Computed values

| compound | space group | method | result |
|---|---|---|---|
| TaRh6In5 | Cmmm | r²SCAN | average energy of a set of vacancies 0.76 eV |
| Nb4SiC2 | P63/mmc | r²SCAN | cell volume per atom 14.1 Å^3/atom |